CaPdGa2Ge (space group I4mm, No. 107) / SOGGA11 / formation energy from the elements -0.69 eV per atom
Hf2Zr3TaCu2 (space group I4mm) / PET-OMat-S (machine-learned potential) / formation energy from the elements -0.04 eV per atom
Zr4V3CrGe4 (space group C2/m) / r2SCAN+rVV10 / formation energy from the elements -0.70 eV per atom
Cs2KRbAg2Sb2 (space group Pm) / PET-OMAD-S (machine-learned potential) / formation energy from the elements -0.36 eV per atom